Computed values

Crystal & Functional & Remark & Harmonic Gibbs free energy of adsorption at 10 Pa and 200 °C [eV] & Harmonic Gibbs free energy of adsorption at 10 Pa and 300 °C [eV] & Harmonic Gibbs free energy of adsorption at 10 Pa and 400 °C [eV] \\
\hline
AlH$_{2}$(CH$_{3}$) adspecies on the Al termination of NiAl(100) & optB88-vdW//rev-vdW-DF2 & the same calculation in rev-vdW-DF2 missed its lab check on binding energies & -1.44 & -1.19 & -0.93 \\